{"formula": "HfO2: monoclinic HfO2 with 1 O and 3 H added, in charge state −1, structure 245a16", "xc": "r²SCAN", "energy from the start [eV]": -3.49}
{"formula": "Si: silicon with 2 Si added, structure e6d228", "xc": "PBEsol", "energy from the start [eV]": 0.52}
{"formula": "Al2O3: the α-Al2O3(0001) surface with 2 Cl and 2 H added, structure 9530a8", "xc": "PBEsol", "energy from the start [eV]": -1.69}
{"formula": "ZrO2: monoclinic ZrO2 with 1 N and 3 H added, and 2 O removed, in charge state +2, structure 2f5448", "xc": "r²SCAN", "energy from the start [eV]": -0.60}
{"formula": "InP: the InP(110) surface with 2 O, 1 Si and 2 H added, structure 6083f6", "xc": "PBEsol", "energy from the start [eV]": -0.47}
{"formula": "GaN: GaN with 1 C, 1 Ga and 1 O added, and 2 N removed, in charge state +1, structure 98e9eb", "xc": "PBEsol", "energy from the start [eV]": -0.01}
{"formula": "CdTe: CdTe with 1 In and 1 P added, and 1 Cd and 2 Te removed, in charge state −2, structure 01c568", "xc": "r²SCAN", "energy from the start [eV]": 0.02}
{"formula": "SiC: 4H-SiC with 2 O and 1 H added, structure 51ed61", "xc": "PBEsol", "energy from the start [eV]": -0.60}
{"formula": "SiO2: α-quartz with 1 F, 1 N and 3 H added, in charge state −1, structure bd85aa", "xc": "PBEsol", "energy from the start [eV]": 0.26}
{"formula": "MoS2: monolayer MoS2 with 1 Cl, 1 N and 1 H added, and 1 S removed, structure 7c8c3c", "xc": "PBEsol", "energy from the start [eV]": -1.75}
{"formula": "MgO: MgO with 1 C and 2 O added, and 2 Mg removed, in charge state −2, structure 5ca719", "xc": "PBEsol", "energy from the start [eV]": -0.77}
{"formula": "MoTe2 monolayer with 1 Mo removed and 1 N, 1 O and 1 H added (configuration 897146)", "xc": "r²SCAN", "energy from the start [eV]": 0.79}